{"formula": "InGaZnO4 (amorphous, low density, 4.75 g/cm³)", "case": "Zn atom (neighbours O at 1.89, 1.92, 1.99 and 2.14 Å; nearest metal Zn at 2.73 Å; 2.5 Å from the defect) at an O vacancy holding two H (charge +1; as two H on metals; the missing O was bonded to 1 In and 3 Zn; nearest metals Zn at 1.8 Å, In at 2.0 Å, Zn at 2.1 Å, Zn at 3.0 Å and Zn at 3.1 Å)", "xc": "HSE06 on r²SCAN geometries", "remark": "a learned potential made the glass; the structure isn't a minimum in HSE06; the isotropic part lacks core polarization; this form is never the stable one in HSE06", "A_iso(⁶⁷Zn) [MHz]": -9.3, "zinc-67 principal hyperfine parameter A of smallest magnitude [MHz]": -8.4, "principal value of A(⁶⁷Zn) with the second-largest magnitude [MHz]": -9.2, "largest-magnitude principal value of the ⁶⁷Zn hyperfine tensor [MHz]": -10.2}